DFT results

## BH2OC(CH3)(CHC(CH3)(O)) adsorbed on Co(0001)
r²SCAN+rVV10//rev-vdW-DF2 results
remark: the same calculation in rev-vdW-DF2 missed its lab check on binding energies
harmonic free energy of adsorption at 10 Pa (200 °C): -0.53 eV
harmonic free energy of adsorption at 10 Pa (300 °C): -0.22 eV
harmonic free energy of adsorption at 10 Pa (400 °C): 0.09 eV

## aqueous cleavage of the Si-O bond of Si(CH2SiH3)(OH)2-OSiH3 (a cluster model of a low-k film or a silane's monolayer) by HF, 3 additional explicit water molecules, 1 M etchant, associative mechanism
r²SCAN-D4/SMD//B3LYP-D4 results
remark: this method missed its lab check; in ωB97M-V/SMD it lies below a neighboring minimum, so is no barrier from that side
Gibbs energy of the second transition state relative to the separated reactants (H transfer, 25 °C): 44.9 kJ/mol
Gibbs energy of the third transition state relative to the separated reactants (Si-O breaks, 25 °C): 43.4 kJ/mol

## amorphous In-Ga-Zn oxide (In:Ga:Zn = 2:1:3), O atom (bonded to 4 In at 2.09 to 2.52 Å), defect-free, quenched sample 1
r²SCAN with semicore states results
remark: such values missed their lab check; a learned potential made the glass
quadrupole coupling C_Q of ¹⁷O: 1.70 MHz

## clean W(110) surface, reaction Zr(NMe2)4 → Zr(NMe2)3* + NMe2* (Zr(NMe2)4 = tetrakis(dimethylamido)zirconium) at a full inhibitor layer of butanethiol (bound by BuSH → C4H9* + S* + ½ H2; 2.7 per nm²), 1.48 nm² supercell, gas pressure 10 Pa
transition-state theory on optB88-vdW//r²SCAN+rVV10 results
remark: not checked against measurements; from a constrained structure, not a true saddle; the inhibitors move aside, over an unknown barrier; the top may be a constrained point on the way into the layer; with estimated vibrations
log10 of the rate constant of the reaction from the adsorbed state in s⁻¹ (250 °C): 0.4

## individual hydrogen atom on otherwise adsorbate-free silicon (100) with rows of buckled dimers forming a p(2×2) structure
rev-vdW-DF2 results
remark: the same calculation in r2SCAN+rVV10 missed its lab check on barriers; the search for paths was incomplete
hopping diffusion barrier in the easiest direction: 1.663 eV
hopping diffusion barrier in the second easiest direction: 1.786 eV

## Nb(110) with 4.9 Cl/nm² on the terrace, etch step *NbCl3 + *Cl → NbCl4(g) (the Nb is an adatom, and takes Cl from the terrace), simulation cell with a 1.23 nm² cross-section parallel to the surface
rev-vdW-DF2//r²SCAN+rVV10 results
remark: not checked against measurements
activation barrier: 0.79 eV
reverse barrier (from the adsorbed products): 0.43 eV

## hydroxyl-covered β-Ga2O3(010) surface bearing 5.8 terminal and 5.8 bridging OH groups nm⁻², reaction O-H* + SnMe(NMe2)3 → O-SnMe(NMe2)2* + HNMe2 (first ligand exchange), cell cross-section 1.37 nm² parallel to the surface
HSE06-D3(BJ)//r²SCAN+rVV10 results
remark: r2SCAN+rVV10 missed its lab check on barriers; a barrierless path may exist
activation barrier (from the adsorbed state): 0.40 eV
transition-state energy (relative to the separated reactants): -0.85 eV
reverse barrier (from the adsorbed products): 0.88 eV
overall barrier (largest rise from any state to a later one, desorption included): 0.97 eV

## one K atom on substrate-free monolayer 1H-WSe2 with one vacant W site, initial adsorption site, atom arriving from below
r²SCAN+rVV10 results
remark: this method missed its lab check
height above the sheet's mid-plane: -4.07 Å

## Mn diffusion along the Σ9 (221)[1-10] symmetric tilt grain boundary in fcc Cu
RPBE results
remark: the same calculation in r2SCAN missed its lab check
migration barrier of the pair of substitutional Mn and a vacancy on Cu sites (along [1-10]): 0.59 eV
migration barrier of the pair of substitutional Mn and a vacancy on Cu sites (along [11-4]): 0.69 eV

## metal-insulator-metal stack (amorphous ZrO2, TiN(001) electrodes), O atom (bonded to 2 Zr at 1.99 to 2.16 Å and 1 Ti at 2.03 Å; 2.0 Å into the amorphous ZrO2 from the electrode's outer plane) in a stack
r²SCAN ΔSCF results
remark: atoms' shifts narrowly missed their lab check; one small model of the interface; the stack has a lower, rebuilt form; the oxide's binding energies are probably too high
core-level O 1s binding energy (from the Fermi level, calibrated to one measured line): 530.46 eV

## Br-doped Ir(111) (one substitutional dopant, site 4.4 Å below the surface)
RPBE on rescaled rev-vdW-DF2 geometries results
remark: the same calculation in rev-vdW-DF2 missed its lab check on pure metals
substitution energy (Br taken from gaseous HBr minus ½ H2, Ir returned to solid Ir): 5.33 eV

## aqueous oxidation of the Si-Si bond of Si(SiH3)F2-SiH3 (a cluster model of silicon) by H2O2 with H3O⁺, stepwise oxidation by 1 molar preassociated etchant with 3 added explicit waters
B3LYP-D4/C-PCM results
remark: this method missed its lab check
Gibbs energy rise at 25 °C (between the two points that set ωB97M-V's barrier): 75.5 kJ/mol

## rutile TiO2 with 2 Sc for Ti and 1 O vacancy in 8 formula units, lowest arrangement found, (110) film at +2% biaxial strain, space group Imm2
LDA results
remark: not checked against measurements; for one orientation of the dopants
strain energy relative to the stress-free cell: 40.6 meV per formula unit
mean in-plane stress (positive if tensile): 9.8 GPa

## gas-phase dissociation AlMe2(CF3) → AlMe2 + CF3
CCSD(T)//ωB97X-D3(BJ) results
remark: not checked against measurements
bond dissociation energy at 0 K: 3.60 eV

## gas-phase dissociative ionization e⁻ + InMe3(PMe3) → InMe3 + PMe3⁺ + 2 e⁻
PBE0-D3(BJ)//ωB97X-D3(BJ) results
remark: not checked against measurements
thermochemical threshold energy at 0 K: 8.36 eV

## Mo2SbS2 (P2_1/m, no. 11), r²SCAN geometry, b < a < c setting
HSE06 + Boltzmann transport with a constant mean free path results
remark: the same calculation in r2SCAN missed its lab check; so anisotropic that a polycrystal's value can lie far from the mean
ordinary weak-field Hall coefficient at 295 K (negative if electron-like) (averaged over directions): 6.07 ×10⁻¹⁰ m³/C